DFT results

formula, space group, system, theory, remark, result
Ba₂CdSeO₆, No. 225, -, HSEsol, -, calculated VBM–CBM gap 1.87 eV
VMoSi, No. 62, -, PET-OMat-S (machine-learned potential), without LO-TO splitting, ω_max(Γ) 480 cm^-1
Heusler MnCo₂Si, No. 225, -0.8% biaxial strain in the (001) plane, PET-OMat-S (machine-learned potential), -, strain energy 1.085 meV per atom; ⟨σ_∥⟩ (tension positive) -1.864 GPa
Sr2Ir4InGe3, P-4m2, on the lattice of Ca2Ir4InGe3, HSE06, -, calculated VBM–CBM gap 0.00 eV